Calculated properties

Fe$_{3}$V (P4/mmm, No. 123) by r²SCAN => magnetization M 1.40 μ_B/atom
GeHf$_{3}$N (Cmcm, No. 63) by r2SCAN+rVV10 => magnetization M 0.00 μ_B/atom
Li$_{2}$N$_{2}$Zr (P$\bar{3}$m1, No. 164) by HSE06 => magnetization M 0.00 μ_B/atom
Fe$_{2}$Ga$_{3}$S$_{7}$ (P1, No. 1) by r2SCAN+rVV10 => magnetization M 0.00 μ_B/atom
SrAg2In3 (P6/mmm) by r²SCAN => magnetization M 0.00 μ_B/atom
BaMoF4 (I4/mcm) by r2SCAN+U (remark: the magnetic order is undecided) => magnetization M 0.67 μ_B/atom
LiRhSi2O6 (C2/c) by r2SCAN+rVV10 => magnetization M 0.00 μ_B/atom
Ba2NiThO6 (Fm-3m) by r2SCAN+U => magnetization M 0.00 μ_B/atom
Cs$_{3}$O$_{8}$Ta (I$\bar{4}$2m, No. 121) by r²SCAN => magnetization M 0.00 μ_B/atom
tetragonal OPd by r²SCAN => magnetization M 0.00 μ_B/atom
NiPS (P2/c) by r²SCAN => magnetization M 0.00 μ_B/atom
CaZn$_{2}$ (I4$_{1}$/amd, No. 141) by r²SCAN => magnetization M 0.00 μ_B/atom
BiCuI$_{4}$ (Imma, No. 74) by r2SCAN+rVV10 => magnetization M 0.00 μ_B/atom
BaNb$_{2}$O$_{6}$ (Pmma, No. 51) by r²SCAN => magnetization M 0.00 μ_B/atom
Cu$_{2}$I$_{4}$Mg (P$\bar{3}$m1, No. 164) by r2SCAN+rVV10 => magnetization M 0.00 μ_B/atom
F$_{8}$MnSb (P$\bar{1}$, No. 2) by r2SCAN+U+rVV10 (remark: the magnetic order is undecided) => magnetization M 0.40 μ_B/atom
SSr$_{2}$ (P$\bar{3}$m1, No. 164) by PBE => magnetization M 0.00 μ_B/atom
HfNi6Be6 (C2/m) by r²SCAN => magnetization M 0.00 μ_B/atom
B$_{6}$CaNi$_{12}$ (R$\bar{3}$m, No. 166) by PBE => magnetization M 0.00 μ_B/atom
O$_{6}$ReScSr$_{2}$ (I4/m, No. 87) by r²SCAN => magnetization M 0.20 μ_B/atom
PdRb$_{2}$Te (Cmcm, No. 63) by HSE06 => magnetization M 0.00 μ_B/atom
MAX-phase AlCCr$_{2}$ by r²SCAN => magnetization M 0.00 μ_B/atom
AlCuF$_{6}$Na (P4mm, No. 99) by r²SCAN => magnetization M 0.00 μ_B/atom
BaI$_{5}$NbO$_{16}$ (Cc, No. 9) by r2SCAN+rVV10 => magnetization M 0.00 μ_B/atom
BaThO3 (Pm-3m) by r²SCAN => magnetization M 0.00 μ_B/atom
CsCrON (Imma) by PBE => magnetization M 0.00 μ_B/atom
BiHoNi (F$\bar{4}$3m, No. 216) by PBE (remark: 4f moments left out) => magnetization M 0.00 μ_B/atom
BrI$_{3}$Rb$_{4}$ (Cmmm, No. 65) by r2SCAN+rVV10 => magnetization M 0.00 μ_B/atom
TlAlAs2O6 (P21) by r2SCAN+rVV10 => magnetization M 0.00 μ_B/atom
EuH2 (Pnma) by r²SCAN => magnetization M 2.33 μ_B/atom
NdO$_{6}$SrTi$_{2}$ (Pmn2$_{1}$, No. 31) by PBE (remark: 4f moments left out) => magnetization M 0.00 μ_B/atom
Cu2Te3 (Immm) by r²SCAN => magnetization M 0.00 μ_B/atom